| Formula | Symmetry | Case | Theory | Remark | Result |
|---|---|---|---|---|---|
| ferromagnetic Ni(111) slab with one Ta-for-Ni substitution 2.0 Å below the surface | - | - | rev-vdW-DF2 | - | Ta height above the topmost atoms of the clean surface -1.87 Å; off-center displacement of Ta 0.13 Å; shortest Ta–Ni distance 2.49 Å; atoms-in-molecules (AIM) charge of tantalum 1.25 e; slab magnetic moment change -4.9 μ_B; maximum atomic displacement d_max in the host 0.16 Å |
| oxygen vacancy near the interface between a HfO2/SiO2 stack and Si0.75Ge0.25(001) strained to the silicon lattice | - | 2.6 Å into the amorphous SiO2 from interface 1, the upper (001) face of Si0.75Ge0.25 against SiO2, total charge 0, reaction: among the atoms of Si-Si + a free H atom, a step that breaks Si-H and forms Si-Si and Si-H | hybrid DFT (HSE06) | one path at one site in one model; the start was held apart, and is no minimum; not checked against measurements | reaction energy, ΔE -2.22 eV |
| gas-phase ligand-exchange reaction SiF4 + SiCl4 → SiClF3 + SiCl3F | - | - | transition-state theory with Eckart tunneling on PW6B95-D3(BJ)//ωB97X-D3(BJ) | not checked against measurements | log10 of the high-pressure-limit rate constant (cm³ molecule⁻¹ s⁻¹) at 100 °C -37.6; log10 of the high-pressure-limit rate constant (cm³ molecule⁻¹ s⁻¹) at 200 °C -32.6; log10 of the high-pressure-limit rate constant (cm³ molecule⁻¹ s⁻¹) at 300 °C -29.3; log10 of the high-pressure-limit rate constant (cm³ molecule⁻¹ s⁻¹) at 400 °C -27.0 |
| zinc-blende-type AlN alloyed with Ga and Gd at cation fractions of 16.7% and 16.7%, respectively | - | stress-free, one quasi-random Al32Ga8Gd8N48 cell | r2SCAN+rVV10 | - | effective CN of Al 4.0; mean bond length around Al 1.907 Å; effective CN of Gd 4.0; mean bond length around Gd 2.238 Å; effective CN of Ga 4.0; mean bond length around Ga 1.968 Å |
| amorphous 3:2:1 indium-gallium-zinc oxide | - | O atom (neighbours Ga at 1.86 Å (which has 4 O), In at 2.14 Å (5 O), In at 2.17 Å (5 O); 2.06 Å from the defect) at an O vacancy (charge +2; the missing O was bonded to 3 In; nearest metals In at 2.0 Å, In at 2.3 Å, In at 2.4 Å, Ga at 3.1 Å and Ga at 3.4 Å) | r2SCAN with a full core hole | such values missed their lab check; a learned potential made the glass | change in oxygen K-edge X-ray absorption onset energy from that of the same atom without the defect -0.22 eV; O K-edge XAS centroid shift vs. the same atom in the defect-free structure 0.13 eV |
| amorphous In-Zn oxide (In:Zn = 5:1) | - | O atom (bonded to 3 In; 3.09 Å from the defect) at an O vacancy (charge +2; the missing O was bonded to 3 In; nearest metals In at 2.3 Å, In at 2.4 Å, In at 2.4 Å, In at 3.2 Å and In at 3.5 Å) | DFT (r2SCAN) | not checked against measurements; a learned potential made the glass; without the cell's charged background, about 0.2 eV higher per unit of positive charge; with the core hole its sign may differ | initial-state ΔBE(O 1s) vs. the O mean in the defect-free film -0.07 eV; defect-induced initial-state shift in the O 1s binding energy of the same atom 0.17 eV |
| a-SiO2 with OH:Si = 1:6 (Si36O75H6 cell) | - | reaction Si-O + H2S → Si-SH + H-O of one molecule with one Si-O bond, at one 1.61 Å bond picked as typical, with the attacked Si bonded to 4 O, and the leaving O to 2 Si at an angle of 156° to the bond | rev-vdW-DF2 on r2SCAN+rVV10 geometries | the same calculation in r2SCAN+rVV10 missed its lab check on reaction energies; the glass is a bond-switching model | overall reaction energy from the free gas molecule and guest-free glass to the product (negative if downhill) 1.15 eV |
| Si2CN4 | Aea2 | Sc on Si's site | DD-RSH-CAM | less sure for a partly filled d or f shell; a charge may not be stable; the carriers may be the host's own; this method missed its lab check | (-/2-) defect level above the top of the valence band 7.24 eV; (-/2-) defect level below the bottom of the conduction band 0.22 eV |